crystal & symmetry & theory & result \\
\hline
(C2H10N2)Br2 & No. 12 & r2SCAN+rVV10 & nearest-neighbour bond length d(H–N) 1.02 Å; nearest-neighbour bond length d(C–H) 1.09 Å; nearest-neighbour bond length d(H–Br) 2.31 Å \\
CuAg3Au2 & P-1 & DFT (r2SCAN) & nearest-neighbour bond length d(Cu–Au) 2.70 Å; nearest-neighbour bond length d(Cu–Ag) 2.74 Å; dNN(Ag–Ag) 2.78 Å \\
Ca6OP3 & No. 36 & r2SCAN+rVV10 & nearest-neighbour bond length d(Ca–O) 2.21 Å; nearest-neighbour bond length d(Ca–P) 2.83 Å \\
B2H8NaTl & No. 166 & DFT (r2SCAN) & nearest-neighbour bond length d(B–H) 1.22 Å; nearest-neighbour bond length d(Na–H) 2.39 Å; nearest-neighbour bond length d(Tl–H) 2.84 Å \\
intermetallic Y2Pd5Cu5 & No. 47 & DFT (r2SCAN) & dNN(Cu–Cu) 2.44 Å; nearest-neighbour bond length d(Pd–Cu) 2.52 Å; nearest-neighbour bond length d(Y–Cu) 2.95 Å \\
BaCmSi4N7 & P63mc & DFT (r2SCAN) & nearest-neighbour bond length d(Si–N) 1.70 Å; Cm–N nearest-neighbor distance 2.38 Å; nearest-neighbour bond length d(Ba–N) 3.01 Å \\
Fe5Ga & Cmmm & DFT (r2SCAN) & dNN(Fe–Fe) 2.48 Å; nearest-neighbour bond length d(Fe–Ga) 2.51 Å \\
calcium nickel palladium phosphide (Ca2Ni3PdP4) & No. 115 & DFT (r2SCAN) & nearest-neighbour bond length d(Ni–P) 2.26 Å; nearest-neighbour bond length d(Pd–P) 2.41 Å; nearest-neighbour bond length d(Ca–P) 3.01 Å \\